DFT results

formula	space group	observed	functional	result
RbLi3BeO3	#63	-	HSE06	calculated band gap 5.9 eV
Rb2CrBr2Cl2	#64	-	r2SCAN+rVV10 fit to orders, mean field	mean-field Curie temperature by the fit to orders 473 K
Ba2MgCl6	#225	-	r2SCAN+rVV10	magnetic moment 0.0 μB per atom
LiTlO	#166	-	r2SCAN+rVV10	formation energy -1.3 eV per atom
La2FeGaO6	#14	-	r2SCAN+U	largest atomic moment 3.99 μB; magnetisation 0.00 T; lead of parallel spins over the best other order -21 meV per magnetic atom
WCrP2	#194	-	r2SCAN	calculated band gap 0.0 eV
MnInCl3	#221	-	r2SCAN+U+rVV10	density 3.69 g/cm³; energy above competing phases 26 meV/atom
CrVO4	Cmmm	CrVO4 (Cmcm): ordered moment = 2.1 μB (for Cr, 4.2 K)	r2SCAN	largest atomic moment 2.08 μB; magnetisation 0.61 T; size of the spin polarisation at Fermi level 100 %; lead of parallel spins over the best other order 20 meV per magnetic atom